Computed values

HSE06@PBE run on AlGa2In3N6 [Cm, no. 8] finished: theoretical widest band gap in the vicinity of the Fermi level = 1.743 eV, theoretical HOMO-LUMO energy gap ΔEHL = 1.743 eV
r2SCAN+D4 run on CaCdO2 [P4/mmm, no. 123], neutral Cd_Ca defect, pure-element reservoirs, 32-atom supercell (remark: doubtful: it includes the strain energy of another functional's geometry) finished: E_form = 4.0 eV